LiIn$_{3}$ in Pm$\bar{3}$m
functional: PBEsol+D3(BJ)
minimum optical phonon frequency ω$_{min}$ at the Γ point (imaginary modes negative): 70.81 cm-1